{"formula": "ordered PbS0.25Se0.75(110) slab", "sg": "No. 123", "case": "12.1 Å film", "xc": "DFT-PBEsol", "surface energy [J/m²]": 0.23}